Computed values

* Mo3Si (Pm-3n), Ti on Mo's site, rich limits set by the pure elements or spontaneous vacancies, ignoring other compounds: optB86b-vdW on r2SCAN geometries (remark: not checked against measurements) dissolution energy of Ti from bulk Ti (Mo-rich) -0.93 eV, dissolution energy of Ti from bulk Ti (Si-rich) -1.33 eV
* zinc-blende GaAs (F-43m), Au on Ga's site, net spin 2 μB at charge 0 and 1 μB at charge -1: HSE (remark: the spin is unsure; such energies were too low in their lab check) vertical emission energy for recombination of a conduction band electron with the defect in charge state 0 0.83 eV, vertical photoionisation energy for electron release from charge state -1 1.05 eV, vertical emission energy for radiative hole capture at charge state -1 0.30 eV, vertical hole photoionization energy of the defect in charge state 0 0.52 eV
* a shorted capacitor of polar (Pca21) HfO2 (001) between W(110) electrodes, 8 cation planes thick, bcc W strained to fit the film, abrupt single-domain model, polarization counted from cubic fluorite, with 1/2 O added and 1/2 H added for each outermost cation at its top interface, polarized away from the top interface: PBEsol on r2SCAN+rVV10 geometries (remark: not checked against measurements; includes any change in the interface's reconstruction) ΔEOH relative to the stoichiometric interface, O₂ and H₂ references at 0 K, uncorrected -4.43 eV per OH added
* C-type yttrium oxide, N-Hf pair (N_O–Hf_Y), charge +1, spin 1/2, on the Y site with 6 O at a mean 2.28 Å, about C1 symmetry, nucleus: Y with 5 O at 2.21 to 2.31 Å and 1 N at 2.50 Å, 2.5 Å from the atom with the most spin: HSE (remark: the isotropic part lacks core polarization) ⁸⁹Y Fermi contact coupling a_iso -17.0 MHz, Y-89 axial HFCC b (A∥ = a_iso + 2b) -5.69 MHz